First-principles data

cubic yttrium oxide in Ia-3, No. 206, Hf_Y defect, charge -1, on the Y site with 6 O at 2.25 to 2.33 Å, atom: Y with 6 O at 2.24 to 2.46 Å, 3.5 Å from the defect by r2SCAN → QTAIM atomic charge of Y in the ground state 2.09 e, change in Y Bader charge relative to the perfect crystal -0.11 e